Simulation summary

Cd3SeTe3Zn (#25) by PET-MAD-S 1.6 (machine-learned potential) -> lowest optical phonon at the zone centre (negative if imaginary) 28.46 cm⁻¹
GeS4Sn (#82) by r2SCAN -> mean electron mass 0.42 m_e
Cu2PtRh (#225) by MACE-MPA-0 (machine-learned potential) -> lowest optical phonon at the zone centre (negative if imaginary) 127.9 cm⁻¹
YCdCu (I4mm) by HSE06 -> elastic Debye temperature 253.9 K
CuGa2LaZn (#119) by r2SCAN+D3(BJ)-ATM -> computed band gap 0.00 eV
Ga2SbSeTe3 (#8) by LDA (remark: doubtful: it includes the strain energy of another functional's geometry) -> energy of mixing from Ga2SbSe4 and Ga2SbTe4 in the I4/m structure -0.884 meV/atom
AgAl4 (#166), +1% uniaxial strain along [11-20] by HSE06 -> computed band gap 0.00 eV
O8SiSn3 (#115), at 2.5 GPa by HSE06 -> volume 12.2 Å³/atom
CdMgO2 (#59) by r2SCAN -> lowest optical phonon at the zone centre (negative if imaginary) 97.28 cm⁻¹, mean lattice thermal conductivity at 300 K 6.717 W/(m K), mean lattice thermal conductivity at 300 K with a single isotope of each element 6.776 W/(m K)
Ga2N6ScZr3 (#12) by r2SCAN -> energy of formation -1.27 eV/atom
Rb4RhO4 (C2/m) by PBEsol -> shear modulus (Hill average) 14.59 GPa, Young's modulus (Hill average) 37.46 GPa, largest spin moment on one atom 1.361 μB, Poisson's ratio (Hill average) 0.284, longitudinal speed of sound in a polycrystal 3.272 km/s, transverse speed of sound in a polycrystal 1.797 km/s
wurtzite MgTe (P63mc), -2% uniaxial strain along [11-20] by HLE16 -> mean electronic relative permittivity 4.316, long-wavelength refractive index (mean over directions) 2.078